Calculated properties

| Compound | System | Functional | Remark | Result |
|---|---|---|---|---|
| amorphous SiO2 with 4.1 Si-CH3 per nm² | O atom (in O2; bonded to O, and to C of the surface) of reacted O2 (turned into CH3O2 (with CH3 from the slab, on Si)), coverage 0.69 per nm² | PBEsol ΔSCF on r2SCAN+rVV10 geometries | not checked against measurements; one small patch, and a learned potential made the glass; other products may be lower; less sure, as electrons probably drifted into a level that the hole pulls down | ΔE$_{B}$(O 1s) relative to O bound to 2 H in H$_{2}$O(g) -0.63 eV |
| a free-standing (100) film of 8 cation layers cut from rock salt (Fm-3m) MgO | 2×2 cell, with 1 NH3 taken up on each face per 35 Å² cell | r2SCAN+rVV10 | not checked against measurements | average bond length of surface NH$_{3}$ bonded to 1 metal atom 2.24 Å; mean QTAIM charge of surface NH$_{3}$ with 1 nearest-neighbour cation -0.02 e; average metal–oxygen bond distance for surface O bonded to 5 cations 2.10 Å; mean Bader charge of 5-coordinate oxygen at the surface -1.67 e |
| Li-for-Ta substitution in amorphous TaN | average over sites | PBEsol on r2SCAN geometries | not checked against measurements; a learned potential made the glass | substitutional defect formation energy (bulk Li and bulk Ta reservoirs) 0.51 eV |
| hydroxylated monoclinic HfO2(-111), with 2.3 terminal OH and 2.3 bridging OH per nm² | reaction O-Hf(NMe2)3* + H2O → O-Hf(NMe2)2(OH)* + HNMe2 (co-reactant's ligand exchange; following O-H* + Hf(NMe2)4 → O-Hf(NMe2)3* + HNMe2; the grafted Hf is bonded to two O of the surface), 1.31 nm² cell | rev-vdW-DF2//r2SCAN+rVV10 | r2SCAN+rVV10 missed its lab check on barriers; the barrier may be largely the molecule's release from another site | activation barrier relative to the adsorbed state 1.36 eV; TS energy vs. separated reactants 0.18 eV; activation energy of the reverse reaction starting from the adsorbed products 1.04 eV |